Q: What does TM give for N_{i}× in orthorhombic Mg2RhIn3 in Pmma, #51 (calculated in a cell of 24 atoms)?
A: The DOS within ~0.4 eV of EF is 0.333 states/eV per atom.

Q: What does HSE06+D3(BJ) give for S_{Se} (site 6 of 6) in triclinic InGa3TeSe3 in P1, #1 (site fraction 1/12)?
A: The calculated largest spacing between adjacent energy levels near the Fermi level is 0.971 eV and the calculated HOMO-LUMO gap is 0.971 eV.

Q: What does DFT-PBEsol give for the (11-20) surface of hexagonal GdGa2 in P6/mmm, #191 (film thickness 4.2 Å)?
A: The mean nearest-neighbour (NN) spacing is 2.710 Å, the z_max − z_min of the slab's atomic positions is 2.299 Å and the min. internuclear distance is 2.526 Å.

Task: estimate the rVV10 result for Te_{S}× (site 6 of 7) in trigonal Mo2V2S7Te in P3m1, #156 (calculated in a cell of 36 atoms).
Answer: spin polarization P close to the Fermi level -24.19 %, net μ_spin per cell 4.845 μ_B and maximum atom-resolved spin moment 0.798 μ_B

Q: What does DFT-PBEsol give for the (1 1 0) surface of monoclinic Tl2ReCl2Br4 in C2/m, #12 (film thickness 5.7 Å) (remark: not the ground state)?
A: The surface energy per unit area is 0.0 J/m².

Q: What does hybrid DFT (HSE06) give for monoclinic Ti7RhAl4C4 in C2/m, #12 (near configuration) (remark: doubtful: it includes the strain energy of another functional's geometry)?
A: The defect–defect interaction energy (negative if attractive) is -0.959 eV.

Task: estimate the DFT-PBEsol result for Va_{Hf}× in a sheet of Hf2ZrS2Se4 (calculated in a cell of 27 atoms) (remark: doubtful: the cell, or its vacuum, may be too small for this result).
Answer: ionization potential 5.9 eV

Q: What does DFT (LDA) give for Zn substituting for In in Ag2In2Se3Te in C2 (1 in 8)?
A: The calculated HOMO-LUMO gap is 0.000 eV.